Calculated properties

r2SCAN run on Fe4ZrHfSi2 (1 0 3) [#123], no spin finished: surface energy σ = 2.9 J m⁻²
PBEsol run on CuPt14Ge (01-15) [#160] finished: surface energy σ = 1.9 J m⁻²
r2SCAN run on K2NiF4-type Ca2GeO4 (1 1 2) finished: surface energy σ = 1.2 J m⁻²
r2SCAN run on Re2Nb3TiB4 (0 1 0) [#63] finished: surface energy σ = 3.6 J m⁻²